DFT (PBEsol) run on monoclinic InGaAl2O6 (space group Cm), [100] axis strained by -3%, remaining dimensions unchanged finished: elastic strain energy = 7.024 meV per atom, uniaxial tensile stress (negative in compression) = -6.448 GPa
PET-OMat-S (machine-learned potential) run on trigonal Ti2Nb3VN6 (space group P3m1), (0001) in-plane biaxial strain of +1% finished: elastic strain energy = 1.668 meV per atom, mean in-plane normal stress in the tension-positive convention = 2.145 GPa
PET-OMat-S (machine-learned potential) run on cubic K2SiF6 (space group Fm-3m), (001) in-plane biaxial strain of +3% finished: elastic strain energy = 2.662 meV per atom, mean in-plane normal stress in the tension-positive convention = 0.870 GPa
MACE-MPA-0 (machine-learned potential) run on FeCoW2O8 (space group P2), +2% biaxial strain in the (001) plane finished: elastic strain energy = 5.574 meV per atom, mean in-plane normal stress in the tension-positive convention = 3.627 GPa
PET-OMAD-S (machine-learned potential) run on Ba2LaNbO6 (space group C2/m), +1.5% uniaxial strain along [001] finished: elastic strain energy = 1.577 meV per atom, uniaxial tensile stress (negative in compression) = 2.131 GPa
MACE-MPA-0 (machine-learned potential) run on MgCdGa4O8 (space group F-43m), -2% uniaxial strain along [110] finished: elastic strain energy = 2.506 meV per atom, uniaxial tensile stress (negative in compression) = -3.545 GPa
PBE+D3(BJ) run on rutile MgF2 (space group P42/mnm), (001) in-plane biaxial strain of -1% finished: elastic strain energy = 1.737 meV per atom, mean in-plane normal stress in the tension-positive convention = -1.888 GPa
PET-MAD-S 1.6 (machine-learned potential) run on monoclinic GeCN2O (space group P21), sheared by +1.5% between the [100] and [010] axes finished: elastic strain energy = 0.780 meV per atom, shear stress σ_s = 1.708 GPa
PET-MAD-S 1.6 (machine-learned potential) run on SnSiO4 (space group Pmn21), -2.4% biaxial strain in the (001) plane finished: elastic strain energy = 14.30 meV per atom, mean in-plane normal stress in the tension-positive convention = -9.759 GPa
SevenNet-l3i5 (machine-learned potential) run on ScNbMo2Fe2 (space group Imm2), +1% uniaxial strain along [010] finished: elastic strain energy = 0.505 meV per atom, uniaxial tensile stress (negative in compression) = 1.071 GPa
DFT (r2SCAN) run on rhombohedral ScAl3O6 (space group R3), ε_[0001] = +1.2%, uniaxial finished: elastic strain energy = 1.467 meV per atom, uniaxial tensile stress (negative in compression) = 4.143 GPa
SevenNet-l3i5 (machine-learned potential) run on Hf3GeO8 (space group P-43m), +1% biaxial strain in the (111) plane finished: elastic strain energy = 2.071 meV per atom, mean in-plane normal stress in the tension-positive convention = 2.999 GPa
GFN1-xTB (tight binding) run on monoclinic SbB7N8 (space group Cm), ε_[010] = -1.5%, uniaxial finished: elastic strain energy = 5.309 meV per atom, uniaxial tensile stress (negative in compression) = -10.40 GPa
SCAN run on rhombohedral Al4C3 (space group R-3m), +3% biaxial strain in the (0001) plane, other dimensions held finished: elastic strain energy = 27.17 meV per atom, mean in-plane normal stress in the tension-positive convention = 12.14 GPa
SevenNet-l3i5 (machine-learned potential) run on hexagonal Ni6Ge2P (space group P-62m), (0001) in-plane biaxial strain of -1% finished: elastic strain energy = 0.629 meV per atom, mean in-plane normal stress in the tension-positive convention = -0.908 GPa
revPBE run on HfTiO4 (space group I-4m2), -1.6% biaxial strain in the (001) plane finished: elastic strain energy = 5.662 meV per atom, mean in-plane normal stress in the tension-positive convention = -4.115 GPa
DFT (PBEsol) run on trigonal Te, ε_[1-100] = +0.8%, uniaxial finished: elastic strain energy = 0.172 meV per atom, uniaxial tensile stress (negative in compression) = 0.233 GPa
PET-MAD-S 1.6 (machine-learned potential) run on orthorhombic ZrTiO4 (space group Cmmm), (100) in-plane biaxial strain of -0.8% finished: elastic strain energy = 2.511 meV per atom, mean in-plane normal stress in the tension-positive convention = -4.366 GPa
non-SCC DFTB (tight binding) run on alpha-cristobalite SiO2 (space group P41212), -1% biaxial strain in the (100) plane finished: elastic strain energy = 0.397 meV per atom, mean in-plane normal stress in the tension-positive convention = -0.451 GPa
MACE-MPA-0+D3(BJ) (machine-learned potential) run on SnPtS2Se2, 2D sheet, uniaxial strain of +2% in the sheet plane, transverse to the shortest primitive vector finished: elastic strain energy = 3.159 meV per atom, uniaxial stress (tension positive) = 1.305 N/m
PET-OMat-S (machine-learned potential) run on trigonal GaAlAs2 (space group P3m1), (0001) in-plane biaxial strain of -1.6% finished: elastic strain energy = 5.865 meV per atom, mean in-plane normal stress in the tension-positive convention = -2.545 GPa
DFT (PBE) run on orthorhombic Sr2HfTiO6 (space group Amm2), sheared by +2.4% between the [001] and [100] axes finished: elastic strain energy = 1.881 meV per atom, shear stress σ_s = 1.875 GPa
DFT (LDA) run on rhombohedral CaCdF4 (space group R-3m), (10-10) in-plane biaxial strain of +0.75% finished: elastic strain energy = 0.679 meV per atom, mean in-plane normal stress in the tension-positive convention = 1.181 GPa
PET-MAD-S 1.6+D3(BJ) (machine-learned potential) run on InGaO3 (space group R3c), -3% biaxial strain in the (11-20) plane finished: elastic strain energy = 20.49 meV per atom, mean in-plane normal stress in the tension-positive convention = -10.57 GPa